First-principles data

According to r²SCAN+rVV10, an ultrathin sheet of MoO$_5$V (space group P4/n) (2 layers) has an electron affinity (EA) of 5.76 eV.
At the r²SCAN+D4 level, the (001) surface of CsI (space group Fm-3m) (15.6 Å film) shows an electron affinity (EA) of 1.17 eV. In experiments on CsI (Pm-3m), the electron affinity is 0.1 eV.
According to DFT-PBEsol, a (11$\bar{2}$0) slab of ordered CdSe$_{0.5}$Te$_{0.5}$ (space group P3m1) (9.1 Å film) has an electron affinity (EA) of 4.19 eV.
According to HSE06@PBE, an ultrathin sheet of 1T-HfSe$_2$ (1 layer) has an electron affinity (EA) of 4.60 eV.
According to DFT-HSE06, an ultrathin sheet of InS has an electron affinity (EA) of 4.29 eV.
According to rVV10, the (101) surface of stishovite (SiO2) (space group P42/mnm) (6.8 Å film) has an electron affinity (EA) of 2.91 eV. Experimentally, SiO2 (amorphous) has an electron affinity of 0.9 eV (300 K, approximate).
According to PW91, a (11$\bar{2}$0) slab of Cd$_2$Te$_3$Zn (space group P3m1) (6.7 Å film) has an electron affinity (EA) of 3.54 eV.
According to DFT-PBE, a (11$\bar{2}$0) thin film of FNSr$_2$ (about 8 Å thick ({110} on the underlying cubic axes)) has an electron affinity (EA) of 1.86 eV.
According to DFT-HSE06, a (11$\bar{2}$0) slab of Al$_2$GaSb$_3$ (space group P3m1) (6.5 Å film) has an electron affinity (EA) of 4.74 eV.
At the DFT-HSE06 level, a (1 0 0) slab of In$_3$P$_2$Sb (space group Imm2) (8.7 Å film) shows an electron affinity (EA) of 3.67 eV.
At the DFT-PBEsol level, the (100) surface of Cd2ZnS2Se (space group I-4m2) (6.1 Å film) shows an electron affinity (EA) of 4.07 eV.
At the r²SCAN+rVV10 level, a (0 1 0) slab of Al$_3$AsBi$_3$In (space group Cm) (4.4 Å film) shows an electron affinity (EA) of 3.51 eV.
At the optB88-vdW level, an ultrathin sheet of ordered In$_{0.75}$Ga$_{0.25}$Se (space group Pm) (2 layers) (remark: doubtful) shows an electron affinity (EA) of 5.01 eV.
According to DFT (LDA), an ultrathin sheet of BN (space group P$\bar{6}$m2) (1 layer) has an electron affinity (EA) of 1.45 eV. Measurements on BN (cubic, F-43m) find an electron affinity of -0.3 eV.
According to DFT (LDA), a (11$\bar{2}$0) slab of Al$_2$AsInP$_2$ (space group P3m1) (8.0 Å film) has an electron affinity (EA) of 4.48 eV.
At the DFT-PBEsol level, a (1 1 0) slab of cubic BP (16.0 Å film) shows an electron affinity (EA) of 5.20 eV.
At the PBE+D3(BJ) level, an ultrathin sheet of BrPW (space group R3m) (1 layer) (remark: doubtful) shows an electron affinity (EA) of 5.61 eV.
According to DFT-PBEsol, a (1 0 0) slab of tetragonal HfO$_3$Sr (space group I4/mcm) (11.4 Å film) has an electron affinity (EA) of 2.10 eV.
At the r²SCAN+D3(BJ) level, an ultrathin sheet of SSeZr (space group C2/m) (1 layer) shows an electron affinity (EA) of 5.17 eV.
At the DFT-PBE level, a (1 1 0) slab of rock-salt ClNa (8.1 Å film) shows an electron affinity (EA) of 2.04 eV. In the lab, ClNa (Fm-3m) shows an electron affinity of 0.5 eV.
According to DFT-PBE, a (1 0 0) slab of ordered Si$_{1.5}$Ge$_{0.5}$C (space group Imm2) (9.4 Å film) has an electron affinity (EA) of 4.70 eV.
According to DFT-PBE, a (11$\bar{2}$0) slab of ordered Ga$_{0.5}$In$_{0.5}$As$_{0.5}$Sb$_{0.5}$ (space group R3m) (4.4 Å film) has an electron affinity (EA) of 3.76 eV.
According to DFT-PBE, a (1 1 0) slab of ordered Sn$_{0.5}$Si$_{0.5}$O$_2$ (space group C222$_1$) (15.8 Å film) has an electron affinity (EA) of 5.70 eV.
At the DFT-r2SCAN level, the (001) surface of rock-salt ScN (space group Fm-3m) (4.5 Å film) shows an electron affinity (EA) of 2.59 eV.
According to DFT-PBEsol, the (100) surface of Hg5S2Se2Te (space group Imm2) (4.3 Å film) has an electron affinity (EA) of 4.28 eV.
At the PBE0@PBE level, a (1 1 0) slab of rutile-type F$_2$Zn (13.6 Å film) shows an electron affinity (EA) of 4.22 eV.
According to RPBE, the (11-20) surface of Mg2CdZnS4 (space group P3m1) (4.0 Å film) has an electron affinity (EA) of 2.85 eV.
At the SCAN level, a (11$\bar{2}$0) slab of ordered Cd$_{0.5}$Zn$_{0.5}$O (space group R3m) (6.9 Å film) shows an electron affinity (EA) of 4.75 eV.
According to r²SCAN+D3(BJ), an ultrathin sheet of romarchite (OSn) (1 layer) has an electron affinity (EA) of 2.32 eV. In experiments on OSn (P4/nmm), the electron affinity is 3.8 eV (printed film about 4 nm thick, UPS).
At the DFT-r2SCAN level, a (1 1 0) slab of sphalerite TeZn (17.5 Å film) shows an electron affinity (EA) of 3.34 eV. As measured, TeZn (cubic, F-43m) has an electron affinity of 3.53 eV (298 K).
According to PBE0@PBE, a (11$\bar{2}$0) slab of CaCd$_2$P$_2$ (space group P$\bar{3}$m1) (8.6 Å film) has an electron affinity (EA) of 3.04 eV.
At the HSE06@PBE level, an ultrathin sheet of ordered InTe$_{0.5}$Se$_{0.5}$ (remark: doubtful) shows an electron affinity (EA) of 4.13 eV.